Computed values

Ge/ZnMgS (Zn fraction 0.0625), pseudomorphic on Ge(110) was studied in HSE06 with spin–orbit coupling (remark: this method failed a lab check: barrier for electrons), where its band offset CBM(Zn0.0625Mg0.9375S) − CBM(Ge) equals 0.468 eV.
Ge/MgS0.9375Te0.0625 on Ge(110) was studied in HSE06 with spin–orbit coupling (remark: this method failed a lab check: barrier for electrons), where its band offset CBM(MgS0.9375Te0.0625) − CBM(Ge) equals 0.462 eV.
In0.0625Ga0.9375As0.75P0.25/Al0.75Ga0.25As on GaAs(001) was studied in HSE06 with spin–orbit coupling, where its band offset CBM(Al0.75Ga0.25As) − CBM(In0.0625Ga0.9375As0.75P0.25) equals 0.181 eV, its band offset VBM(In0.0625Ga0.9375As0.75P0.25) − VBM(Al0.75Ga0.25As) equals 0.350 eV, its theoretical energy gap of In0.0625Ga0.9375As0.75P0.25 equals 1.430 eV and its theoretical energy gap of Al0.75Ga0.25As equals 1.961 eV.
Within a dielectric-dependent hybrid with spin–orbit coupling, β-AlGaO3/β-Ga2O3 on β-Al0.25Ga1.75O3(010) is found to have a band offset CBM(β-Ga2O3) − CBM(β-AlGaO3) of -1.079 eV, a theoretical energy gap of β-AlGaO3 of 6.194 eV and a theoretical energy gap of β-Ga2O3 of 5.107 eV.